Computed values

formula & space group & case & method & remark & result \\
\hline
Si & Fd$\bar{3}$m & in tension along [210], other stresses relaxed & HSE06 on r2SCAN geometries & the same calculation in r2SCAN missed its lab check; a rough estimate, from a coarse k-mesh & ideal tensile strength (ITS) estimate at the critical strain from r2SCAN 21.9 GPa \\
ScAl$_{3}$ & Pm$\bar{3}$m & self-supporting film (orientation (111), thickness 1.18 nm), 5 atomic layers, with 3.5 O atoms/nm² adsorbed in an ordered layer on the top face & r²SCAN & - & relaxed d_1,2 (top layer = 1) 2.449 Å; relaxed d_2,3 (top layer = 1) 2.382 Å; relaxed d_3,4 (top layer = 1) 2.385 Å \\
gaseous Si(SiH3)F & - & name: fluoro(silyl)silicon & B2GP-PLYP-D3(BJ)//ωB97X-D3(BJ) & not checked against measurements & vertical EA 1.09 eV; electron affinity E(optimized neutral) − E(optimized anion) 1.26 eV; negative-ion vertical detachment energy 1.42 eV \\
underdense amorphous InGaZnO$_{4}$ of density 4.75 g/cm³ & - & Ga atom (bonded to 4 O; 3.56 Å from the defect) at interstitial H (charge +1; as a hydroxyl; nearest metals Ga at 2.4 Å, In at 2.7 Å, Zn at 2.9 Å, In at 2.9 Å and Zn at 3.2 Å) & LAK on r2SCAN geometries & such values missed their lab check; a learned potential made the glass & ⁷¹Ga QCC (C_Q) 14.8 MHz \\
monoclinic HfO2 & P21/c & As on O's site, on the O site with 3 Hf neighbours at a mean 2.08 Å, net spin 0 μB at charge +7 and 1 μB at charge +6 & r²SCAN & it has rearranged away from the named sites; one charge is never the lowest (negative U); an unsure charge correction; the host also self-traps holes; such energies were too low in their lab check & vertical optical transition energy for hole ionization at q = +7 3.39 eV \\
4-atom Co nanocluster on Ru(0001) with O occupying 25% of the hcp hollows in a (2×2) superstructure & - & lowest form found, unreacted with the surface & RPBE & the same calculation in r2SCAN+rVV10 missed its lab check; a larger cell may hold a lower, longer shape; rests on an intact structure that is metastable against reacting with the surface & binding energy per atom relative to isolated adatoms (positive = bound) 0.62 eV; energy to remove one atom from the cluster as an isolated adatom 0.74 eV; E$_{f}$/atom, referenced to the bulk metal 0.93 eV; cluster binding energy per atom with respect to atoms in vacuum (> 0 if bound) 3.42 eV; reaction energy for dissociation into adsorbed fragments of 2 and 2 atoms 1.48 eV \\
a-InGaO (In:Ga = 2:1) & - & In atom (bonded to 7 O; 2.68 Å from the defect) at interstitial H (charge -1; as a hydroxyl; nearest metals In at 2.4 Å, In at 2.6 Å, In at 2.7 Å, In at 2.8 Å and Ga at 3.1 Å) & HSE06 on r2SCAN geometries & such values missed their lab check, which had only other elements; a learned potential made the glass; metals trap two of the electrons, and in HSE06 such forms are almost never as stable as charge +1; the sign means little, as η is near 1 & ¹¹⁵In quadrupolar coupling constant C_Q -302 MHz \\
Mo(110) with one threefold-site O atom per two top-layer Mo atoms (2×1 periodicity) & - & surface Mo atom (bonded to O and 10 Mo, and to O of the adsorbate; 1.1 Å below the adsorbate-free surface's top heavy atom; one of 2 alike) beside intact adsorbed hexafluoroacetylacetone (enol), coverage 0.89 per nm² & PBEsol ΔSCF on r2SCAN+rVV10 geometries & its lab check passed, but had no case like this; at best metastable, as a reacted form is lower & Mo 3d5/2 binding energy (referenced to the Fermi level, calibrated to one measured line) 228.11 eV; Mo 3d5/2 binding energy shift relative to the substrate peak 0.21 eV \\
m-ZrO$_{2}$ (space group P21/c) with substitutional La at 6.25% of cation sites and H at 3.12% of anion sites & - & stress-free, one quasi-random Zr30La2O62H2 cell & r2SCAN+rVV10 & - & mass density ρ 5.852 g cm⁻³; ω$_{eff}$ of the polar phonons 343 cm-1 \\
C & Fd$\bar{3}$m & in shear on (110) along [1-10], other stresses relaxed & r²SCAN & - & elastic strain energy per atom at a shear strain of 40.2% 1277.9 meV/atom; elastic strain energy per atom at a shear strain of 42% 1371.0 meV/atom; elastic strain energy per atom at a shear strain of 45.5% 1553.5 meV/atom \\
a single Mo adatom at an A step (with a square microfacet) of Co(0001) & - & - & transition-state theory on r2SCAN+rVV10 with RPBE's prefactor & this method missed its lab check on barriers; functionals disagree on its spin & k$_{hop}$,down per path (T = 25 °C) 1300 s⁻¹; k$_{hop}$,down per path (T = 100 °C) 110000 s⁻¹; k$_{hop}$,down per path (T = 250 °C) 1.6e+07 s⁻¹; k$_{hop}$,down per path (T = 400 °C) 2.7e+08 s⁻¹ \\
bare C54-phase TiSi$_{2}$(001) & - & surface Si atom (bonded to Si, and to 3 O of the adsorbate; 0.5 Å above the adsorbate-free surface's top heavy atom) beside reacted O3 (split into 3 × O (on Si and Ti)), coverage 0.64 per nm² & r2SCAN+rVV10 & the thin slab distorts; the surface is metastable, as it has a lower form; other products may be lower & Si–Si bond length 2.42 Å; shortest Si(surface)–O(adsorbate) bond length 1.61 Å; longest surface–adsorbate Si–O bond 1.71 Å \\
gas-phase dissociation SeMe⁺ → Se⁺ + CH3 & - & - & ωB97M-V//ωB97X-D3(BJ) & not checked against measurements & fragmentation energy at 0 K 3.56 eV \\
gas-phase dissociative ionization e⁻ + CuH(hfac) → Cu(hfac) + H⁺ + 2 e⁻ & - & hfac: hexafluoroacetylacetonato & r2SCAN-D4//ωB97X-D3(BJ) & not checked against measurements & 0 K thermochemical threshold energy 15.71 eV \\
Cu2O(100) with 5.6 bridging OH per nm² (a model of copper's native oxide), carrying the product of O-H* + RuO4 → O-RuO3(OH)* & - & reaction RuO3(OH)* + H2 → RuHO2(OH)2*, 1.43 nm² cell, gas at 10 Pa & transition-state theory on rev-vdW-DF2//r2SCAN+rVV10 & not checked against measurements; a spin crossing wasn't calculated; its electronic state is in doubt; the precursor's own reaction is doubtful; with estimated vibrations & common logarithm of the forward reaction rate coefficient (per second, from the adsorbed state) at 250 °C -0.9 \\
isolated neutral P–Ti diatomic system & - & lowest electronic state found, head-on collision, by centre-of-mass energy & scalar-relativistic CCSD(T) & not checked against measurements & r$_{min}$(E = 10 eV) 1.417 Å; r$_{min}$(E = 30 eV) 1.185 Å; r$_{min}$(E = 100 eV) 0.928 Å; r$_{min}$(E = 300 eV) 0.689 Å; r$_{min}$(E = 1000 eV) 0.4471 Å; r$_{min}$(E = 3000 eV) 0.292 Å \\
isolated neutral Li–Zr diatomic system & - & lowest electronic state found & scalar-relativistic r2SCAN & - & excitation energy from the lowest to the next electron configuration found at 0.6 Å 0.52 eV; excitation energy from the lowest to the next electron configuration found at 0.7 Å 0.10 eV; excitation energy from the lowest to the next electron configuration found at 0.8 Å 0.16 eV; excitation energy from the lowest to the next electron configuration found at 0.9 Å 0.28 eV; excitation energy from the lowest to the next electron configuration found at 1 Å 0.34 eV; excitation energy from the lowest to the next electron configuration found at 1.1 Å 0.39 eV \\
gaseous Cr(PF3)⁺ & - & sextet, cation of: (trifluorophosphine)chromium & ωB97X-D3(BJ) & - & net atomic charge of chromium in the Hirshfeld scheme 0.70 e; Hirshfeld charge on the PF3 ligand 0.30 e; Hirshfeld ρ$_{s}$(Cr) 4.88; Hirshfeld spin population on the trifluorophosphine ligand 0.12 \\
wurtzite Al0.75Sc0.25N with Y on 16.7% of the cation sites & - & (0001) film at +2% biaxial strain, one quasi-random Al28Sc12Y8N48 cell & PBEsol & not checked against measurements & cell length a 3.425 Å; c 4.870 Å \\
the Al vacancy on Al-terminated D022 Al3Hf(101) & - & ideal cut, lowest-energy termination & r2SCAN + transition-state theory with r2SCAN vibrations & this method missed its lab check on pure metals' adatoms & log10 of the in-plane defect diffusivity perpendicular to [010] in cm²/s at 300 °C -8.7; base-10 logarithm of the surface mass-transport coefficient δD in cm³ s⁻¹ across [010] at 100 °C, stoichiometric material -22.7; base-10 logarithm of the surface mass-transport coefficient δD in cm³ s⁻¹ across [010] at 300 °C, stoichiometric material -18.1; base-10 logarithm of the surface mass-transport coefficient δD in cm³ s⁻¹ across [010] at 400 °C, stoichiometric material -16.8 \\
gaseous TeHBr & - & name: bromohydridotellurium & r2SCAN-D4//ωB97X-D3(BJ) & not checked against measurements & IP_vert 8.64 eV; adiabatic ionization energy 8.62 eV; vertical EA 0.93 eV; electron affinity E(optimized neutral) − E(optimized anion) 1.97 eV; negative-ion vertical detachment energy 2.73 eV \\
V_O–2F complex near the interface of a-Al$_{2}$O$_{3}$ on a-SiO$_{2}$ & - & 0.6 Å into the amorphous Al2O3 from interface 1 & r²SCAN & one site in one model; a lower structure may be missing; not checked against measurements & E$_{bind}$ (>0 if bound) with respect to 2 separate F_i at 4.7 Å inside a-SiO$_{2}$, E$_{F}$ at the a-Al$_{2}$O$_{3}$ valence-band maximum 4.05 eV \\
Ti(C$_{2}$H$_{5}$)Br$_{3}$ adsorbate on γ-phase TiAl(110) with Al termination & - & - & rev-vdW-DF2 & - & nearest surface Al distance from adsorbate Ti 2.74 Å; shortest bond from adsorbate Ti to surface Ti 2.75 Å; nearest surface Al distance from adsorbate Br 2.50 Å; nearest surface Al distance from adsorbate C 2.17 Å; longest Ti-Br bond length in the adsorbate 2.67 Å; r(Ti–C) within the adsorbate 2.38 Å \\
the reaction AlH3(N(CH3)3)* → AlH2(N(CH3)3)* + H* on Al/Ni-terminated NiAl(110) precovered with 2.4 acac per nm² & - & 1.64 nm² cell, acac: acetylacetonate & r2SCAN+rVV10//rev-vdW-DF2 & the same calculation in rev-vdW-DF2 missed its lab check on clean surfaces' barriers; the clean surface's cell may differ in width & ΔE$_{TS}$ relative to the clean surface (gas-phase reference for both) 0.33 eV \\